Calculated properties

MoH2(EtCp)2 adsorbed on Mo(110) precovered with 9.1 NH per nm², slab area 1.75 × 10⁻¹⁴ cm² per cell by optB88-vdW//rev-vdW-DF2 (remark: the same calculation in rev-vdW-DF2 missed its lab check on clean surfaces; the layer rearranges into a higher form than its reference, and a lower one may exist; an adsorbate's ring lies on the surface, and has nearly left its metal; it may split as it lands; the layer has a lower arrangement that the search missed) → change in adsorption energy from the clean surface (positive if weaker) 2.30 eV